CdHgBe2S4 (P3m1), under uniaxial strain of +1.5% in the [0001] direction
functional: PET-OMat-S (machine-learned potential)
energy relative to the unstrained cell: 1.741 meV/atom
uniaxial stress, positive in tension: 1.913 GPa

Mn3Ag2Cu5 (P4/mmm), +1.6% biaxial strain in (001), no Poisson relaxation
functional: MACE-MPA-0 (machine-learned potential)
energy relative to the unstrained cell: 4.382 meV/atom
mean in-plane stress, positive in tension: 3.026 GPa

NaCdSb (Pnma), +1.6% biaxial strain in (001), no Poisson relaxation
functional: GGA-PBEsol
energy relative to the unstrained cell: 2.230 meV/atom
mean in-plane stress, positive in tension: 1.059 GPa

C15 ZrMo2, under uniaxial strain of -0.8% in the [110] direction
functional: PET-OMAD-S (machine-learned potential)
energy relative to the unstrained cell: 0.443 meV/atom
uniaxial stress, positive in tension: -0.979 GPa

Zn2SnGeO6 (R3), under uniaxial strain of +1.5% in the [0001] direction
functional: rigid-ion Morse (force field)
energy relative to the unstrained cell: 2.073 meV/atom
uniaxial stress, positive in tension: 4.381 GPa

ZrNiSi2 (Pmn21), -1.5% biaxial strain parallel to (100)
functional: SevenNet-0 (machine-learned potential)
energy relative to the unstrained cell: 3.529 meV/atom
mean in-plane stress, positive in tension: -2.800 GPa

ScBi2AlO6 (R3), +1% biaxial strain parallel to (0001)
functional: SCAN
energy relative to the unstrained cell: 2.441 meV/atom
mean in-plane stress, positive in tension: 3.442 GPa

SnSi5Ge6 (C2), +2% biaxial strain in (010), no Poisson relaxation
functional: GGA-PBE
energy relative to the unstrained cell: 8.885 meV/atom
mean in-plane stress, positive in tension: 2.927 GPa

ZrTiSiGe (Pmm2), uniaxial ε_[100] = +3%, ε_⊥ = 0
functional: PET-OMat-S (machine-learned potential)
energy relative to the unstrained cell: 9.750 meV/atom
uniaxial stress, positive in tension: 5.767 GPa

NbCoAl (Amm2), -0.5% uniaxial strain along [010]
functional: PET-OMat-S (machine-learned potential)
energy relative to the unstrained cell: 0.319 meV/atom
uniaxial stress, positive in tension: -1.381 GPa

Be4TeO7 (F-43m), -0.5% biaxial strain parallel to (111)
functional: PET-OMAD-S (machine-learned potential)
energy relative to the unstrained cell: 0.570 meV/atom
mean in-plane stress, positive in tension: -1.961 GPa

Zn2NCl (P3m1), +3% biaxial strain parallel to (0001)
functional: DFT-LDA
energy relative to the unstrained cell: 18.10 meV/atom
mean in-plane stress, positive in tension: 5.836 GPa

MoPt2Si3 (Pmc21), under uniaxial strain of +2% in the [100] direction
functional: PET-OMat-S (machine-learned potential)
energy relative to the unstrained cell: 3.389 meV/atom
uniaxial stress, positive in tension: 3.699 GPa

2H-WSe2 (P63/mmc), -1.2% biaxial strain parallel to (0001)
functional: DFT-LDA
energy relative to the unstrained cell: 4.836 meV/atom
mean in-plane stress, positive in tension: -3.094 GPa

Nb2ZrMoO8 (Pmm2), under uniaxial strain of +3% in the [010] direction
functional: MACE-MPA-0 (machine-learned potential)
energy relative to the unstrained cell: 4.616 meV/atom
uniaxial stress, positive in tension: 4.370 GPa

GeSe, free-standing 2D crystal, biaxial in-plane strain ε = +1%
functional: GGA-PBE
energy relative to the unstrained cell: 1.073 meV/atom
mean in-plane stress, positive in tension: 0.396 N/m

Zn4GeSi3N8 (P-4), +1.6% biaxial strain in (110), no Poisson relaxation
functional: PET-OMAD-S (machine-learned potential)
energy relative to the unstrained cell: 7.701 meV/atom
mean in-plane stress, positive in tension: 7.089 GPa

LaBiAl2O6 (R32), +1.5% biaxial strain parallel to (0001)
functional: CHGNet 0.3.0+D3(BJ) (machine-learned potential)
energy relative to the unstrained cell: 5.335 meV/atom
mean in-plane stress, positive in tension: 5.232 GPa

Ruddlesden-Popper Sr2ZrO4 (I4/mmm), +2.4% biaxial strain in the (001) plane
functional: PET-MAD-S 1.6 (machine-learned potential)
energy relative to the unstrained cell: 12.90 meV/atom
mean in-plane stress, positive in tension: 5.291 GPa

B4N3P (R-3m), applied [1-100]–[11-20] shear of +4.5%
functional: PBE+D3(BJ)
energy relative to the unstrained cell: 12.75 meV/atom
shear stress: 8.237 GPa

β-Sn3N4 (P63/m), +3% biaxial strain in the (0001) plane, other dimensions held
functional: PBEsol+D3
energy relative to the unstrained cell: 21.77 meV/atom
mean in-plane stress, positive in tension: 6.520 GPa

trigonal Te (P3121), applied [1-100]–[0001] shear of +4.5%
functional: optB88-vdW
energy relative to the unstrained cell: 8.812 meV/atom
shear stress: 1.758 GPa

MoReS2Te2 (Imm2), +2% biaxial strain in (001), no Poisson relaxation
functional: PET-OMAD-S (machine-learned potential)
energy relative to the unstrained cell: 7.728 meV/atom
mean in-plane stress, positive in tension: 2.750 GPa

GeSi3O8 (C2), +0.5% biaxial strain in the (001) plane
functional: rigid-ion Morse (force field)
energy relative to the unstrained cell: 0.087 meV/atom
mean in-plane stress, positive in tension: 0.173 GPa